formula  system  functional  remark  result
a free-standing (001) film of 6 cation layers cut from antipolar orthorhombic (Pbca) HfO2  indexed on a 10.0 × 5.2 × 5.0 Å cell, at -1.5% biaxial strain, bare  one-shot HSE06 on r2SCAN+rVV10 orbitals and geometries  this method missed its lab check; the k-mesh can miss a band edge  ionisation energy (from the bulk band edge, mean of both faces) 8.55 eV
freestanding (101)-oriented ZrO2 thin film 8 cation layers thick, cut from the ferroelectric orthorhombic Pca2_1 phase  polar axis along c, 1 O replaced by NH on each surface per 37 Å² cell  HSE06 on r2SCAN+rVV10 geometries  this method missed its lab check; it may have no barrier to the lower form; sensitive to the arrangement of H; only metastable; the k-mesh can miss a band edge  ionisation energy (from the bulk band edge, polarization's positive face) 6.05 eV; ionisation energy (from the bulk band edge, polarization's negative face) 8.48 eV
slab model of the tetragonal Hf0.5Zr0.5O2 (112) surface (P42/nmc, free-standing, 8 cation layers)  orientation given in the axes of a 3.6 × 3.6 × 5.2 Å cell, Hf planes alternating with Zr planes, 1 H2O per surface, in-plane cell area 37 Å²  r2SCAN+rVV10  the same calculation in HSE06 missed its lab check; it may have no barrier to the lower form; sensitive to the arrangement of H; only metastable; the k-mesh can miss a band edge  ionisation energy (from the bulk band edge, face with the higher vacuum level) 8.00 eV; ionisation energy (from the bulk band edge, face with the lower vacuum level) 7.78 eV